Computed values

(111) Pd2P surface [Fm-3m], 19.6 Å thick by PBEsol => surface energy 0.91 J/m²
CrB-type TaB by PBEsol (remark: doubtful) => Fermi-surface average of vF 6.173 10⁵ m/s
rammelsbergite (NiAs2) [Pnnm], (100) surface, 11.8 Å film by r²SCAN => average nearest-neighbor distance 2.305 angstrom, slab thickness d between the centres of the outermost atoms 11.27 angstrom, min. internuclear distance 2.245 angstrom
(110) MoIr surface [P4/mmm], 3.9 Å thick by r²SCAN (remark: doubtful) => N(E) within ~0.2 eV of EF 0.960 states/eV per atom
Mg3TaIr4 [P4/mmm], neutral Mg antisite on the Ta site, supercell size: 32 atoms, reference: pure elements by r²SCAN => formation energy 2.03 eV
ZrSn3S7Te [P3m1], neutral vacant S site (site 3 of 7), supercell size: 36 atoms, reference: pure elements by r2SCAN-L (remark: doubtful: it includes the strain energy of another functional's geometry) => formation energy 1.53 eV
La4NiPd3Zn2 [Cm] by PBEsol => ΔHf -0.59 eV per atom
(10-10) MgZr6Bi2 surface [P-62m], 13.5 Å thick by PBEsol => work function Φ 3.66 eV
RuRh3Co2Al6 [P4/mmm] by r²SCAN => a 2.944 angstrom, c lattice constant 17.49 angstrom
Ba3AlO [Pm-3m] by r2SCAN+rVV10 => calculated band-gap energy 0.00 eV
EuI2 [P21/c], Cl-on-I substitution (4-fold site), 1 in every 16 substituted by PET-OMat-S (machine-learned potential) => substitution energy E_sub -1.05 eV
(100) ordered ZnSn0.5Ge0.5As2 surface [I-4], 11.5 Å thick by r²SCAN => ionization energy 5.20 eV
(010) Pb3SnSe2Te2 surface [Cm], 6.6 Å thick by HSE06 => calculated minimum direct band gap 0.964 eV
La2Y2Sc2O9 [Cm], neutral vacant O site (site 6 of 9), supercell of 30 atoms by DD-r2SCANH => calculated largest gap near EF 3.429 eV, calculated energy gap between occupied and unoccupied states 2.546 eV
MgGeO3 ilmenite by SCAN (remark: doubtful: it includes the strain energy of another functional's geometry) => ΔHf -2.41 eV per atom [expt.: MgGeO3 (phase not stated): formation enthalpy = -1208.3 kJ/mol (298 K)]
Na2TcI6 [R-3], Te substituting for I, 1 in 24 by r2SCAN+rVV10 => substitution energy E_sub 0.88 eV
ScHfPtPd [F-43m], neutral vacant Pd site, supercell of 32 atoms by r²SCAN => mean outward NN displacement Δr around the defect -0.045 angstrom, maximum host-atom displacement Δr_max 0.065 angstrom
(101) ordered Ba2As0.5P0.5 surface [P4/mmm], 17.6 Å thick by r²SCAN => surface energy 0.38 J/m²
Sr2PtNiO6 [R-3], neutral vacant Sr site, supercell size: 40 atoms, reference: pure elements by LAK (remark: doubtful: it includes the strain energy of another functional's geometry) => formation energy 8.60 eV
Ca3InO [Pm-3m], Hf-on-Ca substitution, 1 in every 21 substituted by N12 (remark: doubtful: it includes the strain energy of another functional's geometry) => substitution energy E_sub 0.36 eV
(100) BaZnIn3 surface [I4mm], 7.1 Å thick by PBEsol+D3(BJ) => calculated band-gap energy 0.00 eV
YScO2 [R-3m], (11-20) surface, 10.6 Å film by HSE12s => work function Φ 2.35 eV
Nb5Te4 [I4/m], Ta substituting for Nb (12-fold site), 1 in 15 by HSE06 (remark: doubtful: it includes the strain energy of another functional's geometry) => substitution energy E_sub 0.22 eV
(001) SrSnF6 surface [Fm-3m], 17.5 Å thick by r²SCAN => ionization energy 9.52 eV
Sc2RhPd [P4/mmm], (110) surface, 9.0 Å film by vdW-DF-cx (remark: doubtful: it includes the strain energy of another functional's geometry) => surface energy 1.74 J/m²
ordered GaSb0.5As0.5 [Cm] by HSE06 => calculated band-gap energy 0.47 eV [expt.: GaSb0.5As0.5 (alloy, F-43m): band gap = 0.81 eV]
Ti4Zr2C5 [C2/m] by r²SCAN => N(E) within ~0.4 eV of EF 0.466 states/eV per atom
AuAl [Pnma] by PBEsol+SOC => N(E) within ~0.4 eV of EF 0.242 states/eV per atom
LaYO2, (11-20) thin film, thickness ≈ 13 Å, indices referred to the ordered cell, Sc substituted for the outermost La by HSE12+SOC => calculated band-gap energy 0.00 eV
AuAsO4 [I-4] by MACE-MPA-0 (machine-learned potential) => GH 28.16 GPa, VRH Young's modulus 67.18 GPa, elastic constant C11 132.7 GPa, elastic constant C12 -31.15 GPa, elastic constant C13 23.94 GPa, elastic constant C33 42.56 GPa
MnGe4Se5 [I4] by PBEsol (remark: doubtful: the gap is so narrow that the bands may be inverted) => effective mass of electrons 0.13 m0
Pd2Te2SeS, B substituting for Se in a sheet, 1 in 4 by r²SCAN (remark: doubtful) => work function Φ 6.26 eV